Calculated properties

Within LDA on r²SCAN+rVV10 geometries, an unsupported (110) slab of rutile TiO2 (space group P42/mnm) containing 4 cation layers (2×1 slab, coverage of 1 NH3 per 38 Å² on each face) (remark: not checked against measurements; these methods wrongly put other TiO2 phases below rutile) is found to have an energy with respect to bulk rutile (P42/mnm) and gas-phase NH3 at 0 K of 59.1 meV per cation.
the first transition state in the aqueous cleavage of the Si-O bond of Si(OSiH3)3-OH (a cluster model of SiO2) by NH2OH (by its O) (3 further explicit waters, etchant at 1 mol/L, associative path; at this point: Si-O forms) was studied in ωB97M-V/SMD//B3LYP-D4, where its Wiberg bond order between the central Si and the leaving O equals 0.80, its net atomic charge of the silicon centre from intrinsic atomic orbitals equals 1.89 e, its q_IAO(leaving O) equals -0.91 e and its Wiberg bond index (WBI) for the incipient Si–O bond equals 0.16.
interstitial H in amorphous Ga-Zn oxide (Ga:Zn = 1:1) was studied in r2SCAN (remark: a learned potential made the glass; the activation energy is too high, to judge by measurements), where its spread (σ) between samples of the long-range migration energy barrier from the most stable site, charge +1 equals 0.06 eV.
Within PBEsol, Pca2₁ ZrO2 with 12.5% Ga on cation sites and 6.25% F on anion sites (at zero stress, single quasirandom Zr28Ga4O60F4 supercell without domain walls, tensor axes: 1 long axis, 3 along P (P = 0 in fluorite)) (remark: not checked against measurements; functionals disagree widely) is found to have a clamped-film piezoelectric coefficient d33,f along c of -3.91 pm/V.
a 6-atom Ir cluster on Si(111), with one CH3 on each top Si atom (lowest heaped or upright form) was studied in r²SCAN+rVV10, where its shortest Ir-Ir bond length in the cluster equals 2.30 Å, its shortest distance to a surface H atom equals 1.94 Å, its Bader net charge on the supported cluster (positive = electron-deficient) equals -0.09 e, its net spin magnetization of the cluster by Hirshfeld partitioning equals 5.8 μ_B and its E_adh (vs. isolated cluster at its as-adsorbed geometry, positive if bound) equals 1.34 eV.
ScNi2Ga (space group Fm-3m) was studied in RPBE (remark: not checked against measurements), where its Sharvin conductance per unit area through the (001) plane equals 0.751 ×10¹⁵ S/m², its Sharvin conductance per unit area through the (110) plane equals 0.842 ×10¹⁵ S/m², its Sharvin conductance per unit area through the (111) plane equals 0.904 ×10¹⁵ S/m² and its average Sharvin conductance per unit area over all plane orientations equals 0.837 ×10¹⁵ S/m².
Within transition-state theory on ωB97M-V//PBE0-D3(BJ), the gas-phase reaction Mo(NEt2)5 → MoH(NEt2)4 + EtN=CHMe (remark: not checked against measurements) is found to have a decadic logarithm of k∞ in s⁻¹ at a temperature of 200 °C of -4.1, a decadic logarithm of k∞ in s⁻¹ at a temperature of 300 °C of -1.1 and a decadic logarithm of k∞ in s⁻¹ at a temperature of 400 °C of 1.1.
Within r2SCAN, an O atom (bonded to 2 In and 1 Ga at 1.83 to 2.25 Å) in In-Ga-O in the amorphous phase (In:Ga at. ratio 1:1) (pristine structure from quench run 3) (remark: such values missed their lab check; a learned potential made the glass) is found to have a ¹⁷O C_Q of 4.67 MHz and an electric field gradient asymmetry parameter of 0.26.
Within HSEsol, Ga on Zn's site next to Li on Zn's site in InGaZnO4 (space group P2/m) (with its cations ordered, in its lowest form at each charge) (remark: the supercell may bias an open shell's anisotropy; not checked against measurements) is found to have a lowest diagonal component of the elastic dipole tensor in its principal axes, for charge state +1 and a Fermi level at the valence band edge (positive if it swells the crystal) of -5.8 eV, a middle of the three eigenvalues of the elastic dipole P, charge state q = +1, Fermi level pinned at the VBM, P > 0 for expansion of -3.2 eV and a maximum eigenvalue of the elastic dipole tensor Pij for q = +1 and EF = E_VBM (positive = expansive) of 3.6 eV.
Within r2SCAN, an In atom (bonded to 5 O; 3.70 Å from the defect) at an O vacancy holding two H (charge 0; as two H on metals; the missing O was bonded to 1 In, 1 Ga and 2 Zn; nearest metals In at 1.9 Å, Ga at 2.0 Å, Zn at 2.1 Å, Zn at 2.2 Å and Zn at 3.6 Å) in amorphous InGaZnO_x (In/Ga/Zn molar ratio 2/1/1) (remark: not checked against measurements; a learned potential made the glass; with the core hole its sign may differ) is found to have an In 1s binding energy shift without final-state effects, relative to the In average in the defect-free film of 0.43 eV and an initial-state In 1s core-level binding energy shift relative to the same atom in the defect-free structure of 0.22 eV.
Within ωB97M(2) with measured sublimation enthalpies, the reaction Ru(dmpd)2(g) + 39/2 O2(g) → Ru(s) + 14 CO2(g) + 11 H2O(g) (dmpd: 2,4-dimethylpentadienyl) (remark: the same calculation in ωB97M-V missed its lab check) is found to have an enthalpy of reaction at 298 K of -84.16 eV.
Within HSE06, a near-interface B_Si defect on a Si DB site (three N neighbors) in the SiO2/Si3N4 stack (2.0 angstroms inside the Si3N4 (amorphous) from interface 1) (remark: one site in one model) is found to have a total spin magnetization in charge state 0 of 0.00 μ_B, a B–N bond length, the shortest bond of the B atom, in charge state 0 of 1.433 Å and a q_IAO(B), charge state 0 of 0.43 e.